[scalar-relativistic CCSD(T)] nitrogen–calcium neutral-atom pair in isolation, vs. E_cm, classical scattering on the repulsive part of V(r), lowest state found (remark: not checked against measurements; less sure, as one determinant describes the pair poorly): momentum-transfer cross section (at 100 eV) = 2.02 Å²
[scalar-relativistic ωB97M-V] rhodium–silver neutral-atom pair in isolation, vs. E_cm, classical scattering on the repulsive part of V(r), lowest state found (remark: not checked against measurements): momentum-transfer cross section (at 100 eV) = 4.98 Å², momentum-transfer cross section (at 300 eV) = 3.19 Å², momentum-transfer cross section (at 1000 eV) = 1.84 Å², momentum-transfer cross section (at 3000 eV) = 1.02 Å²
[scalar-relativistic CCSD(T)] an isolated pair of neutral K and Hg atoms, lowest electronic state found, classical scattering by the repulsive part of the potential, by centre-of-mass energy (remark: not checked against measurements): momentum-transfer cross section (at 100 eV) = 4.70 Å², momentum-transfer cross section (at 300 eV) = 2.85 Å², momentum-transfer cross section (at 1000 eV) = 1.55 Å²
[scalar-relativistic r²SCAN] carbon–strontium neutral-atom pair in isolation, vs. E_cm, classical scattering on the repulsive part of V(r), lowest state found (remark: not checked against measurements): momentum-transfer cross section (at 100 eV) = 2.52 Å², momentum-transfer cross section (at 300 eV) = 1.45 Å², momentum-transfer cross section (at 1000 eV) = 0.655 Å², momentum-transfer cross section (at 3000 eV) = 0.280 Å²
[scalar-relativistic PBE0] xenon–thallium neutral-atom pair in isolation, vs. E_cm, classical scattering on the repulsive part of V(r), lowest state found (remark: not checked against measurements): momentum-transfer cross section (at 100 eV) = 6.30 Å², momentum-transfer cross section (at 300 eV) = 4.06 Å², momentum-transfer cross section (at 1000 eV) = 2.36 Å², momentum-transfer cross section (at 3000 eV) = 1.31 Å²
[scalar-relativistic r²SCAN] phosphorus–strontium neutral-atom pair in isolation, vs. E_cm, classical scattering on the repulsive part of V(r), lowest state found (remark: not checked against measurements): momentum-transfer cross section (at 100 eV) = 4.03 Å², momentum-transfer cross section (at 300 eV) = 2.34 Å², momentum-transfer cross section (at 1000 eV) = 1.11 Å², momentum-transfer cross section (at 3000 eV) = 0.521 Å²
[scalar-relativistic ωB97M-V] tantalum–thallium neutral-atom pair in isolation, vs. E_cm, classical scattering on the repulsive part of V(r), lowest state found (remark: not checked against measurements): momentum-transfer cross section (at 100 eV) = 5.87 Å², momentum-transfer cross section (at 300 eV) = 3.82 Å², momentum-transfer cross section (at 1000 eV) = 2.26 Å², momentum-transfer cross section (at 3000 eV) = 1.32 Å²
[scalar-relativistic PBE0] an isolated pair of neutral Ge and Cd atoms, lowest electronic state found, classical scattering by the repulsive part of the potential, by centre-of-mass energy (remark: not checked against measurements): momentum-transfer cross section (at 100 eV) = 4.49 Å², momentum-transfer cross section (at 300 eV) = 2.91 Å², momentum-transfer cross section (at 1000 eV) = 1.59 Å², momentum-transfer cross section (at 3000 eV) = 0.835 Å²
[scalar-relativistic PBE0] beryllium–tin neutral-atom pair in isolation, vs. E_cm, classical scattering on the repulsive part of V(r), lowest state found (remark: not checked against measurements): momentum-transfer cross section (at 100 eV) = 2.49 Å², momentum-transfer cross section (at 300 eV) = 1.35 Å², momentum-transfer cross section (at 1000 eV) = 0.591 Å², momentum-transfer cross section (at 3000 eV) = 0.244 Å²
[scalar-relativistic LDA] an isolated pair of neutral Ca and Sc atoms, lowest electronic state found, classical scattering by the repulsive part of the potential, by centre-of-mass energy (remark: not checked against measurements): momentum-transfer cross section (at 100 eV) = 3.42 Å², momentum-transfer cross section (at 300 eV) = 1.95 Å², momentum-transfer cross section (at 1000 eV) = 0.957 Å², momentum-transfer cross section (at 3000 eV) = 0.434 Å²
[scalar-relativistic r²SCAN] an isolated pair of neutral Sc and Kr atoms, lowest electronic state found, classical scattering by the repulsive part of the potential, by centre-of-mass energy (remark: not checked against measurements): momentum-transfer cross section (at 100 eV) = 4.33 Å², momentum-transfer cross section (at 300 eV) = 2.52 Å², momentum-transfer cross section (at 1000 eV) = 1.23 Å², momentum-transfer cross section (at 3000 eV) = 0.597 Å²
[scalar-relativistic PBE0] nitrogen–magnesium neutral-atom pair in isolation, vs. E_cm, classical scattering on the repulsive part of V(r), lowest state found (remark: not checked against measurements): momentum-transfer cross section (at 100 eV) = 1.74 Å², momentum-transfer cross section (at 300 eV) = 0.877 Å², momentum-transfer cross section (at 1000 eV) = 0.372 Å², momentum-transfer cross section (at 3000 eV) = 0.135 Å²
[scalar-relativistic LDA] an isolated pair of neutral Se and Ba atoms, lowest electronic state found, classical scattering by the repulsive part of the potential, by centre-of-mass energy (remark: not checked against measurements): momentum-transfer cross section (at 100 eV) = 5.38 Å², momentum-transfer cross section (at 300 eV) = 3.30 Å², momentum-transfer cross section (at 1000 eV) = 1.79 Å², momentum-transfer cross section (at 3000 eV) = 0.938 Å²
[scalar-relativistic MP2] copper–ruthenium neutral-atom pair in isolation, vs. E_cm, classical scattering on the repulsive part of V(r), lowest state found (remark: not checked against measurements; less sure, as one determinant describes the pair poorly): momentum-transfer cross section (at 100 eV) = 3.91 Å², momentum-transfer cross section (at 300 eV) = 2.49 Å², momentum-transfer cross section (at 1000 eV) = 1.40 Å², momentum-transfer cross section (at 3000 eV) = 0.766 Å²
[scalar-relativistic r²SCAN] an isolated pair of neutral Tl and Bi atoms, lowest electronic state found, classical scattering by the repulsive part of the potential, by centre-of-mass energy (remark: not checked against measurements): momentum-transfer cross section (at 100 eV) = 6.34 Å², momentum-transfer cross section (at 300 eV) = 4.28 Å², momentum-transfer cross section (at 1000 eV) = 2.55 Å², momentum-transfer cross section (at 3000 eV) = 1.46 Å²
[scalar-relativistic ωB97M-V] neon–rubidium neutral-atom pair in isolation, vs. E_cm, classical scattering on the repulsive part of V(r), lowest state found (remark: not checked against measurements): momentum-transfer cross section (at 100 eV) = 3.13 Å², momentum-transfer cross section (at 300 eV) = 1.78 Å², momentum-transfer cross section (at 1000 eV) = 0.871 Å², momentum-transfer cross section (at 3000 eV) = 0.390 Å²